First-principles data

wurtzite CoO(0001) with 5.7 bridging OH per nm² (a model of cobalt's native oxide), reaction O-H* + RuCpEt(CO)2 → O-Ru(C5H5)(CO)2* + C2H6 (RuCpEt(CO)2 = dicarbonyl(cyclopentadienyl)(ethyl)ruthenium), 1.40 nm² cell, gas at 10 Pa | transition-state theory on optB88-vdW//r2SCAN+rVV10 (remark: r2SCAN+rVV10 missed its lab check on sticking probabilities; this method nearly closes the oxide's gap; with estimated vibrations) | log10 of the forward rate constant from the adsorbed state (s⁻¹) at 250 °C -2.7
TiN(111) surface with 1 ML of F at the lattice positions of the next N layer, MoO2Cl2 adsorbed, surface cell area 0.93 nm² | rev-vdW-DF2//r2SCAN+rVV10 (remark: not checked against measurements; includes a rearrangement of the surface) | molecular ΔE_ads (negative for binding) -0.08 eV